Calculated properties

Ge3F8 (P2_1/c, #14), hole transport by r²SCAN + SOC → Seebeck coefficient at 600 K (doping 1e+18 per cm³) 743 μV/K, Seebeck coefficient at 600 K (doping 1e+19 per cm³) 545 μV/K, Seebeck coefficient at 600 K (doping 1e+20 per cm³) 347 μV/K, Seebeck coefficient at 600 K (doping 1e+21 per cm³) 158 μV/K
BaMg3Sn2 (C2/m, #12), hole transport by r²SCAN + SOC (remark: The undoped crystal's own electrons and holes change the coefficient by 10 μV/K or more up to 10²¹ per cm³ at 300 K, up to 10²¹ at 600 K and up to 10²¹ at 900 K, and the second set's often at heavier doping and lower temperature too. Those values hang on the overlap, and on giving electrons and holes the same relaxation time. r2SCAN can close a real gap. HSE06 gives these bands no gap) → Seebeck coefficient at 600 K (doping 1e+18 per cm³) 17 μV/K, Seebeck coefficient at 600 K (doping 1e+19 per cm³) 17 μV/K, Seebeck coefficient at 600 K (doping 1e+20 per cm³) 18 μV/K, Seebeck coefficient at 600 K (doping 1e+21 per cm³) 22 μV/K